{"compound": "hydrogen adatom on the Ir(211) surface precovered with 1.6 hfac per nm²", "system": "1.82 nm² cell, hfac: hexafluoroacetylacetonate", "method": "rev-vdW-DF2", "remark": "this method missed its lab check on clean surfaces; the clean surface's cell may differ in width", "ΔE_ads relative to the clean surface (positive = weaker adsorption) [eV]": 0.04}
{"compound": "NO adsorbate on the Rh(111) slab with a pre-existing adlayer of 1.9 Cp rings/nm²", "system": "surface cell area 1.57 nm²", "method": "rev-vdW-DF2", "remark": "this method missed its lab check on clean surfaces; the clean surface's cell may differ in width", "ΔE_ads relative to the clean surface (positive = weaker adsorption) [eV]": -0.11}